First-principles data

1. C<sub>12</sub>H<sub>15</sub>N<sub>3</sub>O<sub>7</sub>S (#4): r2SCAN+rVV10 electron mass (at 2° from a) 2.8 m_e, electron mass (at 2° from the normal to the ab plane) 31 m_e